DFT results

Crystal; Symmetry; Functional; ΔE_f [eV per atom]
AgRhS2; R3m; DFT (PBEsol); -0.36